Computed values

When Cd3STe2 [Imm2] (-1% biaxial strain in the (001) plane) is calculated with PBEsol, the electron effective mass m* is 0.07 mₑ. When IrAsTe [Pca21] is calculated with r2SCAN, the electron effective mass m* is 0.83 mₑ. When InGaAl8As4P6 [Pm] is calculated with TPSS (remark: doubtful), the electron effective mass m* is 0.34 mₑ. When Rb2PbTe2 [Ibam] (+1.5% biaxial strain in the (001) plane, other dimensions held) is calculated with r2SCAN (remark: doubtful), the electron effective mass m* is 0.97 mₑ. We ran r2SCAN on Pb3ZnS4 [P-43m] and found that its electron effective mass m* is 0.31 mₑ. We ran PBEsol on chalcopyrite CuBSe2 and found that its electron effective mass m* is 0.42 mₑ. When Pb3O4 [P42/mbc] (+2% biaxial strain in the (100) plane, other dimensions held) is calculated with PBEsol, the electron effective mass m* is 0.39 mₑ. We ran HSE06 on Zn2OCl2 [Fddd] (+0.5% uniaxial deformation along [001]) and found that its electron effective mass m* is 0.32 mₑ. When Pb2SnZnTe4 [Pm] is calculated with PBEsol (remark: doubtful), the electron effective mass m* is 0.20 mₑ. We ran rVV10 on C7H7NO3Te [P-1] and found that its electron effective mass m* is 3.18 mₑ. When gamma-nitrogen (N) is calculated with r²SCAN+D3(BJ), the electron effective mass m* is 1.20 mₑ. When MgGaF5 [C2/c] ((100) plane strained biaxially by -1.2%) is calculated with r2SCAN, the electron effective mass m* is 0.57 mₑ. When BaS [Pm-3m] is calculated with PBEsol+D3(BJ), the electron effective mass m* is 0.30 mₑ. We ran r2SCAN on Na6SnS4 [P63mc] and found that its electron effective mass m* is 0.44 mₑ. We ran PBEsol on La2TaNbO8 [P2] (shear strain of +1.5% between the [100] and [010] directions) and found that its electron effective mass m* is 2.32 mₑ. We ran PBEsol on BaTa2Se2S4 [Cm] (at 1 GPa) (remark: doubtful) and found that its electron effective mass m* is 1.12 mₑ. We ran PBEsol on HgMoO4 [P2/c] and found that its electron effective mass m* is 0.89 mₑ. We ran AK13 on ordered GaSe0.75S0.25 [P63mc] (P = 6 GPa) and found that its electron effective mass m* is 0.45 mₑ. When NaLiGaSbS4 [P2/m] is calculated with r2SCAN, the electron effective mass m* is 0.46 mₑ. When C10H18Br2N4Se2Sn [P-1] is calculated with rVV10, the electron effective mass m* is 2.65 mₑ. We ran PBEsol on AgAlS2 [R3m] (remark: doubtful) and found that its electron effective mass m* is 0.18 mₑ. We ran PBEsol on Pb4Zr3O10 [I4/mmm] and found that its electron effective mass m* is 0.39 mₑ. When Ca3Sc2O6 [I4/mmm] is calculated with LAK, the electron effective mass m* is 1.50 mₑ. We ran r2SCAN on Cs2InH5 [P4/mmm] (uniaxial strain ∥ [110]: +2%, transverse dimensions constant) and found that its electron effective mass m* is 0.43 mₑ. When RuAsTe [P21] is calculated with GLLB-SC (remark: doubtful), the electron effective mass m* is 2.24 mₑ. We ran vdW-DF-C09 on Ge4SF6 [R3] and found that its electron effective mass m* is 0.84 mₑ. When Ba2PbTe3 [P-3m1] ((0001) plane strained biaxially by -2%) is calculated with TPSS, the electron effective mass m* is 0.44 mₑ. We ran r2SCAN on Mg3Zn3S4Te2 [P3m1] and found that its electron effective mass m* is 0.21 mₑ. We ran HSE06 on thoreaulite (Ta2SnO6) ((010) in-plane biaxial strain of -4.5%, no out-of-plane cell relaxation) (remark: doubtful) and found that its electron effective mass m* is 1.57 mₑ. When Sr3AsClBr2 [P4/mmm] (+1% biaxial strain in the (001) plane, other dimensions held) is calculated with PBEsol, the electron effective mass m* is 0.38 mₑ. We ran PBEsol on BaAl2O4 [P6322] ((0001) plane strained biaxially by +2.4%) and found that its electron effective mass m* is 0.42 mₑ. When ordered GaP0.875Sb0.125 [I-42m] ((001) plane strained biaxially by -1.6%) is calculated with PBEsol, the electron effective mass m* is 0.33 mₑ.